First-principles data

K2Na2SiCN4 [Cm]
functional: DFT (r2SCAN)
remark: doubtful: the cell and its end members may not have kept one structure
mixing enthalpy with respect to C2/m K4SiCN4 and C2/m Na4SiCN4: 48.75 meV atom⁻¹